First-principles data

- gas-phase oxidative addition of HBr to Rh(acac) to give RhH(acac)Br, acac: acetylacetonate: ωB97X-D3(BJ) Hirshfeld partial charge on Rh in the reaction product 0.44 e